The (0 0 1) facet of Ho2Zn(SO4)2(TeO3)2 (P-1) (top layer half a plane of Zn, then O) was studied in DFT-r2SCAN, where its perpendicular relaxation of the outermost zinc atoms away from the slab's central plane equals -0.58 Å.
Within r2SCAN+U, the (100) surface of CaCrP2O7 (P-1) (ending in O over O) is found to have a perpendicular relaxation of the outermost oxygen atoms away from the slab's central plane of -0.26 Å.
Within DFT-r2SCAN, the (1 1 2) facet of CaAgPO4 (Cmcm) (top layer O, then O) is found to have a perpendicular relaxation of the outermost oxygen atoms away from the slab's central plane of -0.53 Å.
The (0 1 1) facet of KSb2(PO4)(SO4)2 (P-1) (top layer K, then O) was studied in DFT-r2SCAN, where its perpendicular relaxation of the outermost potassium atoms away from the slab's central plane equals -0.63 Å.